Simulation summary

Q: What does DFT (PBEsol) give for monoclinic AgCa5 (space group C2/m, #12)?
A: The bulk modulus is 21 GPa.